Calculated properties

* CInOSc in R-3m: r²SCAN lowest Γ-point phonon frequency excluding acoustic modes (imaginary reported as negative) 71.34 1/cm